## Al2TeSe, bismuth dopant on a tellurium site in a sheet, 1/9 substitution
DFT (PBE) results
remark: doubtful
work function Φ: 4.83 eV

## NiSi2 (1 0 0) in I4/mcm, 5.5 Å thick film
DFT (PBEsol) results
E_surf: 1.40 J/m2